First-principles data

ferroelectric orthorhombic HfO2, aluminum-fluorine pair (Al_Hf–F_O), charge +1, spin 1/2, on the O site with 3 Hf at a mean 2.10 Å, about C1 symmetry, nucleus: O with 1 Al at 1.89 Å and 2 Hf at 2.30 to 2.55 Å, with the most spin
functional: PBEsol on HSE06 geometries
remark: a lower, rearranged state exists; the electron may be partly the host's own
isotropic ¹⁷O hyperfine coupling a: -31.3 MHz
axial ¹⁷O hyperfine coupling b (A∥ = a + 2b): -83.8 MHz
quadrupole coupling eQVzz/h of ¹⁷O: -7.88 MHz
net spin on the atom (in its Voronoi cell): 0.550 electrons

m-ZrO2, hafnium-lanthanum pair (Hf_Zr–La_Zr), charge 0, spin 1/2, about C1 symmetry, nucleus: O with 1 O at 2.11 Å, 3 Zr at 2.21 to 2.25 Å and 1 Hf at 2.50 Å, 2.11 Å from the atom with the most spin
functional: DD-PBE0 on HSE06 geometries
remark: a lower, rearranged state exists
isotropic ¹⁷O hyperfine coupling a: -69.8 MHz
axial ¹⁷O hyperfine coupling b (A∥ = a + 2b): -75.2 MHz
quadrupole coupling eQVzz/h of ¹⁷O: -7.36 MHz
net spin on the atom (in its Voronoi cell): 0.466 electrons

α-Al2O3 (R-3c), gallium-copper pair (Ga_Al–Cu_i), charge +3, spin 1, about C1 symmetry, nucleus: O with 4 Al at 1.91 to 2.12 Å and 1 Cu at 1.92 Å, 1.92 Å from the atom with the most spin, the higher in isotropic coupling's size of 2 such
functional: DD-PBE0 on HSE06 geometries
isotropic ¹⁷O hyperfine coupling a: -20.1 MHz
axial ¹⁷O hyperfine coupling b (A∥ = a + 2b): -14.9 MHz
quadrupole coupling eQVzz/h of ¹⁷O: -3.49 MHz
net spin on the atom (in its Voronoi cell): 0.154 electrons